Computed values

## ordered W₀.₅Mo₀.₅Pt [P4/mmm]
r²SCAN results
volumetric mass density: 18.28 g cm⁻³
cohesive energy (E_coh): 6.47 eV atom⁻¹
DOS at EF: 0.69 per eV per atom